Relaxed structures from a DFT study of the reaction N-H* + VO(OiPr)3 → N-VO(OiPr)2* + iPrOH (first ligand exchange) on β-Si3N4(0001) with 6.0 NH2 and 6.0 NH per nm²

They can include metastable forms and reference structures, such as a clean host or a free molecule. Learned potentials proposed many of the starting structures, and made any amorphous part.

A slab (C6H58N69O3Si45V), relaxed in r2SCAN+rVV10 with the first 60 atoms held:
182
Lattice="13.1581 0 0 -6.5791 11.3953 0 0 0 27.5" pbc="T T F"
H 10.907 0.976 6
H 6.859 1.361 6
H 1.971 1.461 6
H 4.328 4.775 6
H 0.28 5.159 6
H 8.55 5.26 6
H -2.251 8.573 6
H 6.859 8.958 6
H 1.971 9.058 6
H 4.546 1.866 6.36
H -0.657 2.727 6.36
H 9.269 3.005 6.359
H -2.033 5.664 6.36
H 5.922 6.525 6.36
H 2.689 6.803 6.359
H 4.546 9.463 6.36
H -0.657 10.323 6.36
H -3.89 10.602 6.359
N 8.772 0 7.197
Si 10.487 0.212 7.197
Si 7.731 1.379 7.197
Si 1.52 2.207 7.197
N -0.203 2.392 7.197
N 4.609 2.426 7.197
N 8.752 2.779 7.197
N 2.193 3.798 7.197
Si 3.908 4.011 7.197
Si 1.152 5.177 7.197
Si 8.099 6.006 7.197
N -1.97 6.225 7.197
N 6.376 6.191 7.197
N 2.173 6.577 7.197
N -4.386 7.597 7.197
Si -2.672 7.809 7.197
Si 7.731 8.975 7.197
Si 1.52 9.804 7.197
N -0.203 9.989 7.197
N 4.609 10.023 7.197
N -4.406 10.375 7.197
N 4.386 0 8.649
N 10.985 1.02 8.649
N 1.97 1.372 8.649
N 6.783 1.406 8.649
Si 5.059 1.591 8.649
Si -1.152 2.42 8.649
Si 9.251 3.586 8.649
N -2.193 3.799 8.649
N 4.406 4.818 8.649
N 0.203 5.205 8.649
N 8.549 5.171 8.649
Si -1.52 5.389 8.649
Si 5.427 6.218 8.649
Si 2.672 7.384 8.649
N 4.386 7.597 8.649
N -2.173 8.617 8.649
N 1.97 8.969 8.649
N 6.782 9.003 8.649
Si 5.059 9.188 8.649
Si -1.152 10.017 8.649
Si -3.908 11.183 8.649
N 8.772 -0.001 10.133
Si 10.493 0.201 10.104
Si 7.739 1.391 10.103
Si 1.505 2.208 10.102
N -0.22 2.391 10.095
N 4.62 2.414 10.095
N 8.761 2.792 10.095
N 2.193 3.799 10.131
Si 3.914 3.998 10.102
Si 1.159 5.189 10.102
Si 8.086 6.005 10.103
N -1.961 6.212 10.094
N 6.361 6.19 10.094
N 2.181 6.591 10.095
N -4.386 7.597 10.13
Si -2.665 7.797 10.101
Si 7.738 8.987 10.101
Si 1.505 9.805 10.1
N -0.219 9.988 10.093
N 4.616 10.009 10.097
N -4.399 10.39 10.094
N 4.384 0.004 11.644
N 10.989 1.001 11.559
N 1.952 1.378 11.556
N 6.8 1.418 11.557
Si 5.081 1.589 11.557
Si -1.163 2.408 11.557
Si 9.246 3.599 11.559
N -2.193 3.798 11.648
N 4.41 4.802 11.556
N 0.216 5.223 11.557
N 8.531 5.174 11.557
Si -1.505 5.385 11.556
Si 5.418 6.205 11.556
Si 2.67 7.399 11.554
N -2.168 8.6 11.554
N 1.948 8.97 11.557
N 6.795 9.015 11.555
Si 5.075 9.183 11.557
Si -1.169 10.009 11.55
Si -3.912 11.202 11.554
N 4.388 7.596 11.65
N -0.153 2.43 12.934
N 4.569 2.457 12.937
N 8.754 2.722 12.939
N 6.423 6.218 12.937
N -2.019 6.251 12.936
N 2.188 6.517 12.942
N -0.164 10.033 12.929
N 4.56 10.051 12.937
N -4.403 10.324 12.935
Si 10.481 0.234 13.03
Si 7.72 1.365 13.03
Si 1.54 2.211 13.021
Si 3.901 4.024 13.02
Si 1.144 5.157 13.021
Si 8.118 6.006 13.021
Si -2.682 7.824 13.017
Si 7.727 8.962 13.015
Si 1.524 9.819 13.008
N 2.197 3.8 13.184
N -4.386 7.598 13.183
N 2.195 11.39 13.2
H 4.179 1.824 13.633
H 9.505 2.677 13.629
H -0.494 3.105 13.619
H -2.435 5.619 13.619
H 2.968 6.427 13.596
H 6.08 6.891 13.621
H -3.647 10.279 13.618
H -0.502 10.71 13.613
H 4.271 9.43 13.686
H 1.702 7.909 14.302
N 10.926 1.145 14.426
N 6.725 1.285 14.428
N 2.096 1.376 14.43
N 4.336 4.936 14.424
N 0.145 5.103 14.428
N 8.678 5.178 14.428
N -2.238 8.729 14.42
N 1.911 8.903 14.435
N 6.731 8.898 14.428
H 11.909 1.363 14.512
H -0.524 5.851 14.545
H 1.779 0.425 14.557
H 6.091 2.045 14.623
H 8.376 4.224 14.571
H 5.315 5.133 14.573
H -1.257 8.934 14.554
H 6.083 9.655 14.595
H 10.577 0.731 15.282
H 7.179 0.917 15.255
H 2.018 1.908 15.285
H 3.876 4.653 15.277
H 0.651 4.934 15.288
H 8.639 5.714 15.284
H -2.667 8.413 15.278
H 7.236 8.66 15.271
V 2.278 9.457 16.135
O 3.99 9.955 16.24
H -1.374 10.821 16.385
H 5.453 7.787 16.532
O 1.263 10.829 16.646
H 5.882 10.234 16.875
H -0.857 9.242 17.013
O 1.993 8.246 17.114
H 6.319 1.549 17.322
C 4.969 9.757 17.258
C -0.998 10.295 17.265
C 5.228 8.277 17.48
C 0.317 10.902 17.718
H 4.349 7.801 17.916
C 6.76 0.961 18.13
H -1.743 10.363 18.062
H 6.072 8.141 18.161
H 10.91 0.127 18.329
H 7.735 1.383 18.376
C 4.538 10.47 18.53
H 0.716 10.32 18.558
H 3.634 10.004 18.929
H 6.114 1.044 19.005
H 5.32 10.407 19.289

A slab (C6H58N69O3Si45V), relaxed in r2SCAN+rVV10 with the first 60 atoms held:
182
Lattice="13.1581 0 0 -6.5791 11.3953 0 0 0 27.5" pbc="T T F"
H 10.907 0.976 6
H 6.859 1.361 6
H 1.971 1.461 6
H 4.328 4.775 6
H 0.28 5.159 6
H 8.55 5.26 6
H -2.251 8.573 6
H 6.859 8.958 6
H 1.971 9.058 6
H 4.546 1.866 6.36
H -0.657 2.727 6.36
H 9.269 3.005 6.359
H -2.033 5.664 6.36
H 5.922 6.525 6.36
H 2.689 6.803 6.359
H 4.546 9.463 6.36
H -0.657 10.323 6.36
H -3.89 10.602 6.359
N 8.772 0 7.197
Si 10.487 0.212 7.197
Si 7.731 1.379 7.197
Si 1.52 2.207 7.197
N -0.203 2.392 7.197
N 4.609 2.426 7.197
N 8.752 2.779 7.197
N 2.193 3.798 7.197
Si 3.908 4.011 7.197
Si 1.152 5.177 7.197
Si 8.099 6.006 7.197
N -1.97 6.225 7.197
N 6.376 6.191 7.197
N 2.173 6.577 7.197
N -4.386 7.597 7.197
Si -2.672 7.809 7.197
Si 7.731 8.975 7.197
Si 1.52 9.804 7.197
N -0.203 9.989 7.197
N 4.609 10.023 7.197
N -4.406 10.375 7.197
N 4.386 0 8.649
N 10.985 1.02 8.649
N 1.97 1.372 8.649
N 6.783 1.406 8.649
Si 5.059 1.591 8.649
Si -1.152 2.42 8.649
Si 9.251 3.586 8.649
N -2.193 3.799 8.649
N 4.406 4.818 8.649
N 0.203 5.205 8.649
N 8.549 5.171 8.649
Si -1.52 5.389 8.649
Si 5.427 6.218 8.649
Si 2.672 7.384 8.649
N 4.386 7.597 8.649
N -2.173 8.617 8.649
N 1.97 8.969 8.649
N 6.782 9.003 8.649
Si 5.059 9.188 8.649
Si -1.152 10.017 8.649
Si -3.908 11.183 8.649
N 8.773 0.001 10.133
Si 10.493 0.2 10.1
Si 7.737 1.39 10.104
Si 1.506 2.208 10.102
N -0.22 2.392 10.095
N 4.618 2.413 10.095
N 8.761 2.791 10.097
N 2.193 3.798 10.13
Si 3.914 3.998 10.102
Si 1.159 5.189 10.102
Si 8.085 6.007 10.101
N -1.962 6.212 10.094
N 6.36 6.189 10.094
N 2.179 6.592 10.095
N -4.386 7.597 10.131
Si -2.665 7.798 10.102
Si 7.739 8.988 10.101
Si 1.505 9.805 10.103
N -0.219 9.99 10.095
N 4.618 10.01 10.093
N -4.398 10.39 10.094
Si 5.074 9.177 11.55
N 4.387 0.001 11.648
N 10.994 1 11.558
N 1.948 1.375 11.558
N 6.797 1.42 11.56
Si 5.076 1.588 11.558
Si -1.164 2.411 11.555
Si 9.247 3.602 11.557
N 4.409 4.799 11.557
N 0.216 5.217 11.556
N 8.532 5.175 11.555
Si -1.503 5.388 11.555
Si 5.413 6.204 11.554
Si 2.662 7.403 11.558
N 4.383 7.593 11.643
N -2.167 8.6 11.557
N 1.95 8.977 11.556
N 6.794 9.016 11.554
Si -1.162 10.006 11.558
Si -3.91 11.199 11.555
N -2.193 3.8 11.65
N -0.159 2.433 12.942
N 4.553 2.452 12.936
N 8.754 2.723 12.938
N 6.418 6.22 12.935
N -2.018 6.252 12.937
N 2.166 6.528 12.938
N -0.156 10.019 12.939
N 4.551 10.034 12.928
N -4.402 10.32 12.935
Si 10.47 0.208 13.009
Si 7.718 1.363 13.031
Si 1.54 2.21 13.021
Si 3.895 4.027 13.021
Si 1.143 5.165 13.02
Si 8.111 6.01 13.014
Si -2.682 7.826 13.02
Si 7.724 8.96 13.016
Si 1.536 9.801 13.028
N 8.774 0.004 13.194
N 2.19 3.801 13.184
N -4.387 7.597 13.182
H 4.142 1.819 13.622
H -0.474 3.149 13.6
H -2.431 5.618 13.618
H 2.908 6.507 13.636
H 6.077 6.895 13.619
H 4.136 9.403 13.613
H -3.648 10.277 13.62
H -0.492 10.693 13.628
H 9.435 2.787 13.689
H 12.038 1.301 14.311
N 11.069 0.994 14.44
N 6.715 1.296 14.432
N 2.086 1.372 14.429
N 4.338 4.926 14.43
N 0.135 5.086 14.424
N 8.666 5.181 14.425
N -2.244 8.726 14.427
N 6.72 8.901 14.421
N 2.102 8.983 14.43
H 1.774 0.418 14.544
H 6.036 2.039 14.528
H 8.329 4.245 14.604
H 5.321 5.124 14.558
H -0.521 5.84 14.57
H 1.756 8.059 14.634
H -1.267 8.943 14.567
H 6.065 9.66 14.551
H 2.174 9.576 15.248
H 7.241 1.178 15.289
H 1.974 1.893 15.289
H 3.917 4.586 15.284
H 0.614 4.838 15.278
H 8.639 5.744 15.264
H -2.685 8.422 15.284
H 7.213 8.698 15.28
V 10.431 1.038 16.152
H 4.602 8.762 16.204
O 9.229 2.35 16.298
H -2.621 4.639 16.272
O 3.067 10.905 16.614
H 8.215 3.971 16.931
O 11.668 1.327 17.1
C 4.671 9.199 17.201
H 5.491 9.922 17.219
C 9.086 3.391 17.264
C 10.314 4.286 17.279
H 2.548 9.169 17.501
C 3.373 9.89 17.574
H -1.982 3.736 17.659
H 10.14 5.149 17.927
H 4.896 8.402 17.913
H 7.923 2.13 18.575
C 8.786 2.795 18.629
H 9.647 2.225 18.984
C 3.398 10.475 18.974
H 4.214 11.194 19.066
H 2.456 10.979 19.195
H 8.572 3.584 19.353
H 3.547 9.683 19.71

A slab (C6H58N69O3Si45V), relaxed in r2SCAN+rVV10 with the first 60 atoms held:
182
Lattice="13.1581 0 0 -6.5791 11.3953 0 0 0 27.5" pbc="T T F"
H 10.907 0.976 6
H 6.859 1.361 6
H 1.971 1.461 6
H 4.328 4.775 6
H 0.28 5.159 6
H 8.55 5.26 6
H -2.251 8.573 6
H 6.859 8.958 6
H 1.971 9.058 6
H 4.546 1.866 6.36
H -0.657 2.727 6.36
H 9.268 3.005 6.359
H -2.033 5.664 6.36
H 5.922 6.525 6.36
H 2.69 6.803 6.359
H 4.546 9.463 6.36
H -0.657 10.323 6.36
H -3.89 10.602 6.359
N 8.772 0 7.197
Si 10.487 0.212 7.197
Si 7.731 1.378 7.197
Si 1.52 2.207 7.197
N -0.203 2.392 7.197
N 4.609 2.426 7.197
N 8.752 2.779 7.197
N 2.193 3.798 7.197
Si 3.908 4.011 7.197
Si 1.152 5.177 7.197
Si 8.099 6.006 7.197
N -1.97 6.225 7.197
N 6.376 6.19 7.197
N 2.173 6.577 7.197
N -4.386 7.597 7.197
Si -2.672 7.809 7.197
Si 7.731 8.975 7.197
Si 1.52 9.804 7.197
N -0.203 9.989 7.197
N 4.609 10.023 7.197
N -4.406 10.375 7.197
N 4.386 0 8.649
N 10.985 1.02 8.649
N 1.97 1.372 8.649
N 6.782 1.406 8.649
Si 5.059 1.591 8.649
Si -1.152 2.42 8.649
Si 9.251 3.586 8.649
N -2.193 3.798 8.649
N 4.406 4.818 8.649
N 0.203 5.205 8.649
N 8.549 5.171 8.649
Si -1.52 5.39 8.649
Si 5.427 6.218 8.649
Si 2.672 7.384 8.649
N 4.386 7.597 8.649
N -2.173 8.617 8.649
N 1.97 8.969 8.649
N 6.782 9.003 8.649
Si 5.059 9.188 8.649
Si -1.152 10.017 8.649
Si -3.908 11.183 8.649
N 8.772 -0.001 10.134
Si 10.493 0.201 10.105
Si 7.738 1.392 10.104
Si 1.504 2.208 10.103
N -0.22 2.391 10.096
N 4.619 2.414 10.095
N 8.762 2.792 10.095
N 2.192 3.798 10.131
Si 3.914 3.998 10.102
Si 1.158 5.188 10.102
Si 8.086 6.006 10.103
N -1.962 6.212 10.095
N 6.361 6.19 10.094
N 2.182 6.589 10.093
N -4.386 7.598 10.132
Si -2.665 7.797 10.102
Si 7.738 8.988 10.102
Si 1.505 9.805 10.099
N -0.22 9.989 10.093
N 4.616 10.009 10.097
N -4.399 10.39 10.095
N 4.384 0.005 11.644
N 10.989 0.999 11.562
N 1.95 1.377 11.558
N 6.8 1.421 11.558
Si 5.082 1.589 11.557
Si -1.164 2.406 11.559
Si 9.247 3.6 11.559
N -2.192 3.798 11.649
N 4.411 4.802 11.555
N 0.216 5.224 11.558
N 8.532 5.175 11.558
Si -1.505 5.385 11.557
Si 5.419 6.205 11.555
Si 2.672 7.397 11.55
N 4.389 7.596 11.649
N -2.169 8.601 11.556
N 1.946 8.967 11.553
N 6.795 9.019 11.558
Si 5.074 9.184 11.558
Si -1.169 10.01 11.55
Si -3.912 11.202 11.555
N -0.154 2.428 12.938
N 4.564 2.456 12.935
N 8.756 2.723 12.938
N 6.425 6.22 12.936
N -2.019 6.251 12.937
N 2.198 6.509 12.938
N -0.166 10.033 12.93
N 4.551 10.047 12.94
N -4.401 10.324 12.937
Si 10.475 0.232 13.034
Si 7.719 1.368 13.034
Si 1.539 2.21 13.022
Si 3.9 4.023 13.019
Si 1.144 5.156 13.021
Si 8.12 6.007 13.022
Si -2.68 7.825 13.02
Si 7.728 8.962 13.018
Si 1.523 9.817 13.004
N 2.196 3.799 13.184
N -4.385 7.599 13.188
N 2.189 11.39 13.2
H 4.17 1.823 13.629
H 9.502 2.684 13.632
H -0.496 3.1 13.624
H -2.43 5.619 13.623
H 2.988 6.402 13.579
H 6.079 6.888 13.624
H -3.645 10.281 13.62
H -0.502 10.713 13.611
H 4.221 9.418 13.666
H 1.795 7.881 14.234
N 10.919 1.133 14.433
N 6.724 1.307 14.424
N 2.099 1.376 14.431
N 4.336 4.936 14.42
N 0.148 5.11 14.43
N 8.677 5.176 14.43
N -2.23 8.726 14.428
N 1.93 8.883 14.409
N 6.729 8.908 14.431
H 11.898 1.359 14.533
H -0.516 5.862 14.544
H 1.781 0.427 14.564
H 6.063 2.041 14.615
H 8.371 4.225 14.573
H 5.315 5.129 14.572
H -1.245 8.92 14.557
H 6.095 9.682 14.579
H 10.543 0.728 15.283
H 7.078 0.852 15.254
H 2.03 1.913 15.285
H 3.873 4.659 15.274
H 0.661 4.954 15.288
H 8.635 5.713 15.284
H -2.651 8.388 15.283
H 7.236 8.688 15.278
H -1.83 11.177 15.942
V 2.021 9.413 16.152
O 3.556 10.265 16.443
H 5.214 8.197 16.516
O 0.656 10.496 16.529
H 5.486 10.662 16.868
O 1.893 8.106 17.038
C -1.564 11.257 16.996
H 5.36 0.88 17.194
H -0.842 9.24 17.162
C 4.655 10.114 17.336
C -0.482 10.258 17.365
C 5.043 8.654 17.492
H -2.458 11.075 17.597
H 4.25 8.102 17.999
H 5.958 8.573 18.083
H 10.594 0.412 18.515
C 4.31 10.768 18.663
C -0.064 10.357 18.821
H 0.7 9.612 19.047
H 0.339 11.352 19.025
H 3.48 10.233 19.132
H 5.165 10.74 19.34
H -0.919 10.186 19.478
